Calculated properties

According to DFT (PBE), Ge₂Si (Fm3̄m, no. 225) (on the lattice of Ni2Si) has an average DOS within approximately ±0.2 eV of the Fermi level of 0.357 states/eV per atom and a Fermi-surface average of vF of 14.68 10⁵ m/s.

According to rev-vdW-DF2, SnCuO2 (P4/nmm) has an average DOS within approximately ±0.2 eV of the Fermi level of 0.321 states/eV per atom.

At the PBE+D2 level, V3S4Se2 (P-3m1) (+0.5% uniaxial strain along [11-20]) (remark: doubtful) shows an average DOS within approximately ±0.2 eV of the Fermi level of 0.759 states/eV per atom.

According to r²SCAN+D3(BJ), Cu3Ge (P-6m2) has an average DOS within approximately ±0.2 eV of the Fermi level of 0.295 states/eV per atom.

At the WC level, Y2RhZn (P4/mmm) (+1.5% biaxial strain in the (001) plane) (remark: doubtful) shows an average DOS within approximately ±0.2 eV of the Fermi level of 0.698 states/eV per atom and a Fermi-surface average of vF of 4.470 10⁵ m/s.

According to DFT (PBEsol), rutile-type tungsten dioxide (-3% biaxial strain in the (110) plane) has an average DOS within approximately ±0.2 eV of the Fermi level of 0.207 states/eV per atom and a half-trace of the in-plane stress tensor (compression negative) of -28.79 GPa.

At the DFT (PBE) level, ordered CdS₀.₅Se₀.₅ (R3̄m, no. 166) (on the lattice of Sn2SSe) (remark: doubtful) shows an average DOS within approximately ±0.2 eV of the Fermi level of 0.130 states/eV per atom.

According to DFT-LDA, MgCuPCl (Pmm2) (at 1.5 GPa) has an average DOS within approximately ±0.2 eV of the Fermi level of 0.230 states/eV per atom and a Fermi-surface average of vF of 5.053 10⁵ m/s.

At the DFT (PBEsol) level, Ba2RuNbO6 (P4/mmm) shows an average DOS within approximately ±0.2 eV of the Fermi level of 0.323 states/eV per atom, a spin polarization around the Fermi energy of -16.29 % and a highest spin moment of any atom of 0.724 μB.

According to MS2, Sc₄RuZnGa₂ (R3̄m, no. 166) (-2.25% uniaxial strain along [0001]) has an average DOS within approximately ±0.2 eV of the Fermi level of 0.450 states/eV per atom.

At the r2SCAN meta-GGA level, Cd7Al (P4/mmm) shows an average DOS within approximately ±0.2 eV of the Fermi level of 0.330 states/eV per atom.

According to AM05, AuAl (R3̄m, no. 166) has an average DOS within approximately ±0.2 eV of the Fermi level of 0.349 states/eV per atom and a Fermi-surface average of vF of 10.54 10⁵ m/s.